Computed values

Q: What does DFT (r2SCAN) give for the (001) AgCaF4 surface [I41/a, #88] (10.1 Å film)?
A: The mean distance to the closest neighbouring atom is 2.118 angstrom, the vertical distance between the film's topmost and bottommost nuclei is 8.556 angstrom and the shortest interatomic distance is 2.039 angstrom.

Task: estimate the HSEsol result for a neutral Ba vacancy (11-fold site) in Ba2Ag [P31m] (27-atom cell).
Answer: electronic density of states near the Fermi level (within about 0.4 eV) 0.890 states/eV per atom

Task: estimate the DFT (r2SCAN) result for the (100) surface of CaMnFeGe2 [I-4m2] (7.7 Å film).
Answer: computed band gap 0.00 eV

Task: estimate the r²SCAN+D3(BJ)-ATM result for N substituting for O (3-fold site) in Mg2WO5 [Cmcm] (1 in 30).
Answer: total spin magnetic moment of the cell 1 μ_B and maximum local spin moment 0.625 μ_B

Q: What does DFT-PBEsol give for HgAuZr2 [Fmmm, #69]?
A: The lattice parameter a is 6.099 angstrom, the cell parameter along the b axis is 6.138 angstrom, the lattice constant c is 8.404 angstrom, the calculated density is 12.24 g/cc, the mean distance to the closest neighbouring atom is 3.016 angstrom and the mean nearest-neighbour (NN) distance of mercury for a coordination number of 12 is 3.030 angstrom.

Q: What does r²SCAN+SOC give for CuMo7N8 [P3m1] (close pair)?
A: The electronic density of states near the Fermi level (within about 0.4 eV) is 0.356 states/eV per atom.

Q: What does hybrid DFT (HSE06) give for V2CaO5 [P21/m, #11]?
A: The lattice parameter a is 5.008 angstrom, the cell parameter along the b axis is 3.563 angstrom and the lattice constant c is 11.31 angstrom.

Task: estimate the hybrid DFT (HSE06) result for the (010) surface of TiSi [Cmcm] (9.3 Å film).
Answer: work function Φ 3.49 eV